Simulation summary

Fe on In's site in bixbyite In2O3 (Ia-3) (charge +2, spin 3/2, on the In site with 6 O at a mean 2.18 Å, about S6 symmetry, nucleus: In with 6 O at 2.11 to 2.25 Å, 3.84 Å from the atom with the most spin, mean of 6 alike) was studied in DD-PBE0 on HSE06 geometries, where its quadrupolar coupling constant C<sub>Q</sub> of ¹¹⁵In equals -153 MHz and its spin density integrated over the atom's Voronoi cell equals 0.002 electrons.
Within DD-PBE0 on HSE06 geometries, substitutional N on the O site in indium gallium zinc oxide (#10) (Ga and Zn ordered in rows, charge +1, spin 1, on the O site with 2 Ga and 2 Zn at a mean 1.99 Å, about Cs symmetry, nucleus: In with 6 O at 2.14 to 2.21 Å, 4.59 Å from the atom with the most spin, mean of 2 alike) (remark: this charge is never the stable one) is found to have a quadrupolar coupling constant C<sub>Q</sub> of ¹¹⁵In of 144 MHz and a spin density integrated over the atom's Voronoi cell of 0.000 electrons.